Simulation summary

Ni2Si (Pnma, no. 62), Mg diffusion via vacancies, Ni sublattice, paired with V_Ni, lattice parameters b < a < c | RPBE on r2SCAN geometries (remark: not checked against measurements; activation energies built on it missed their lab check) | migration energy along [100] 1.42 eV | upper bound on the migration barrier within the (001) plane 1.46 eV | upper limit on the migration energy for diffusion in all three dimensions 1.75 eV | E_saddle,max (solute hops) − E_min (solute–vacancy pair) 1.29 eV